Zn₃MgS₃Se (space group Amm2, orthorhombic), biaxially strained by -3% in the (001) plane | hybrid DFT (HSE06) | theoretical direct band gap 3.056 eV
BaGe₂O₃ (space group Imma, orthorhombic) | hybrid DFT (HSE06) | theoretical direct band gap 2.379 eV